Calculated properties

At the revTPSS level, TaNb₃N₄ (space group Imm2) (remark: doubtful: it includes the strain energy of another functional's geometry) shows a ΔHf of -1.24 eV atom⁻¹.
According to PBEsol+SOC, Zn substituting for B (site 2 of 5) in Al2B5N7 (space group R3m) (20% Zn) (remark: doubtful) has a net spin magnetization integrated over the cell of 0.240 Bohr magnetons, a largest atomic spin magnetic moment of 0.143 Bohr magnetons and a maximum magnitude of the site-projected orbital moment of 0.001 Bohr magnetons.